Calculated properties

When one impact of a neutral 5 eV Cl atom on ML WS2 (incident along the normal, aimed at a point 0.1 Å from the highest W atom, on a line that passes 1.77 Å from S at the top and 1.80 Å from S at the top, slab at 0 K) is calculated with r2SCAN molecular dynamics (remark: one trajectory, not a mean), the final kinetic energy E_k of the atoms left behind after a 207 fs simulation is 1.78 eV, the ΔPE at the last time step (207 fs) is 1.34 eV and the accumulated damping loss E_damp to the surrounding solid at the last time step (t = 207 fs) is 0.01 eV. We ran r2SCAN molecular dynamics on one impact of a neutral 4 eV Xe atom on Pt(111) without adsorbates (incident axis tilted 45° from the surface normal, two top-layer Pt atoms 1.61 and 0.84 Å off axis, slab T = 0 K) (remark: one trajectory, not a mean) and found that its final kinetic energy E_k of the atoms left behind after a 478 fs simulation is 0.40 eV, its ΔPE at the last time step (478 fs) is 0.60 eV and its accumulated damping loss E_damp to the surrounding solid at the last time step (t = 478 fs) is 0.27 eV. When one impact of a neutral 25 eV Ar atom on tungsten (110) after deposition of 14.2 F per nm² onto the bare surface (perpendicular incidence, target point 0.1 Å from the highest W, line 1.27 Å from F lying 1.6 Å above the top and 1.48 Å from F lying 1.6 Å above the top, substrate at 0 K) is calculated with r2SCAN molecular dynamics (remark: one trajectory, not a mean), the final kinetic energy E_k of the atoms left behind after a 180 fs simulation is 3.69 eV, the ΔPE at the last time step (180 fs) is 13.95 eV and the accumulated damping loss E_damp to the surrounding solid at the last time step (t = 180 fs) is 0.83 eV. When one impact of a neutral 50 eV Ar atom on β-Si3N4(0001) with 6.0 NH2 and 6.0 NH per nm² and a NH2-for-Cl exchange density of 6.0 nm⁻² (incident along the surface normal, aim point 0.1 Å from the topmost Si, trajectory 1.00 Å from Cl (1.7 Å above the top) and 0.10 Å from Si (0.1 Å below the top), T = 0 K) is calculated with r2SCAN molecular dynamics (remark: an atom too slow to escape was removed all the same; one trajectory, not a mean), the final kinetic energy E_k of the atoms left behind after a 331 fs simulation is 6.00 eV, the ΔPE at the last time step (331 fs) is 14.68 eV and the accumulated damping loss E_damp to the surrounding solid at the last time step (t = 331 fs) is 21.10 eV.